Q: What does r2SCAN+U+rVV10 give for AgCuCl4 (C2/c)?
A: The average volume of silver atoms by Bader partitioning is 17.2 Å^3, the average volume of copper atoms by Bader partitioning is 11.2 Å^3 and the average volume of chlorine atoms by Bader partitioning is 27.4 Å^3.